## a-InGaZnO<sub>4</sub> (cooling rate 3 K/ps), O atom (bonded to 1 In, 1 Ga and 1 Zn; to 2 In, 1 Ga and 1 Zn without the defect; 3.13 Å from the defect) at an O vacancy (charge +2; the missing O was bonded to 1 Ga and 2 Zn; nearest metals Ga at 2.0 Å, Zn at 2.1 Å, Zn at 2.7 Å, Ga at 3.1 Å and Ga at 3.1 Å)
LAK on r2SCAN geometries results
remark: such values missed their lab check; a learned potential made the glass; the structure isn't a minimum in HSE06; includes a lasting rearrangement of the glass
quadrupole coupling C_Q of ¹⁷O: -3.77 MHz